Simulation summary

Crystal & Symmetry & System & Method & Remark & Result \\
\hline
zinc-blende InP & F-43m & Be on In's site next to Sn on In's site, charge 0, atom: P with 1 Be at 2.30 Å, 1 Sn at 2.54 Å and 2 In at 2.60 Å, 2.3 Å from the defect & HSE06 ΔSCF on r2SCAN geometries & such values missed their lab check, which had only other elements; one k-point can split like atoms by about 0.3 eV & P 2p core-level shift relative to the perfect crystal 0.26 eV \\
zinc-blende GaP & F-43m & S on P's site next to a vacancy of Ga, charge -2, atom: P with 3 Ga at 2.31 to 2.32 Å, 2.1 Å from the defect & HSE06 ΔSCF on r2SCAN geometries & such values missed their lab check, which had only other elements; one k-point can split like atoms by about 0.3 eV & P 2p core-level shift relative to the perfect crystal -1.43 eV \\
diamond-cubic Ge & - & Bi$_{Ge}$-P$_{Ge}$ associate, at the measured lattice, charge 0, atom: P with 3 Ge at 2.36 Å, part of the defect & PBEsol ΔSCF on r2SCAN geometries & such values missed their lab check, which had only other elements; one k-point can split like atoms by about 0.3 eV; less sure, as charge may have moved towards the hole & P 2p core-level shift with respect to P_Ge in the +1 charge state -1.18 eV \\
zinc-blende CdTe & F-43m, no. 216 & Cl$_{Te}$-P$_{Te}$ associate, charge 0, atom: P with 4 Cd at 2.47 to 2.53 Å, part of the defect & HSE06 ΔSCF on r2SCAN geometries & such values missed their lab check, which had only other elements & P 2p core-level shift with respect to P_Te in the -1 charge state 0.36 eV \\
HfSiO4 & I41/amd & P on Si's site, charge -1, atom: P with 3 O at 1.57 to 1.59 Å and 1 Si at 2.31 Å, part of the defect & PBEsol ΔSCF on r2SCAN geometries & such values missed their lab check, which had only other elements & P 2p core-level shift with respect to P_Si in the +1 charge state -2.57 eV \\